Calculated properties

compound  symmetry  method  remark  result
CuGaI4  I-4  HSE06  -  formation energy -0.56 eV/atom
Sb16Se21S3 (001)  P-1  the study of adsorption in HSE06+D4 (starting from r²SCAN+rVV10's structures)  on one of two sides that nearly tie; at this coverage  adsorption energy of H by HSE06+D4 0.90 eV
LiYGe  P-62m  r2SCAN  -  volume 20.5 Å³/atom
Ti2AgN  P-3m1  r2SCAN  -  density 6.63 g/cm³; energy above competing phases 61 meV/atom; cohesive energy 5.29 eV/atom; states at Fermi level 0.76 per eV per atom